Simulation summary

We ran AM05 on Hf3Ta2CrN6 (P3m1) and found that its magnetization M is 0.17 Bohr magnetons per atom.